DFT results

formula; space group; system; functional; remark; result
Ru(0001) surface with a 1/4 ML p(2×2) oxygen adlayer in hcp hollow sites; -; "surface Ru atom (bonded to O and 9 Ru, and to S of the adsorbate; 1.1 Å below the adsorbate-free surface's top heavy atom; one of 3 alike) beside reacted COS (split into CO (on Ru) and S (on Ru)), adsorbate coverage of 0.99 per nm²"; RPBE ΔSCF on r2SCAN+rVV10 geometries; "its lab check passed, but had no case like this; other products may be lower"; "Ru 3d5/2 core-level binding energy relative to EF (calibrated against one experimental peak) 280.20 eV; Ru 3d5/2 relative binding energy (substrate line set to zero) 0.20 eV"
ordered InAs0.25P0.75; P-43m; substitutional nitrogen impurity at the phosphorus site, ordered phase of the alloy, optimal growth conditions for incorporation, chemical potentials of -1.03 eV (N) and -0.7 eV (P) relative to their elemental references; r2SCAN+rVV10 with HSE06 band edges; "the defect may not keep this charge in a larger cell; not checked against measurements"; formation energy in the -1 charge state with the Fermi level at the valence band maximum 3.64 eV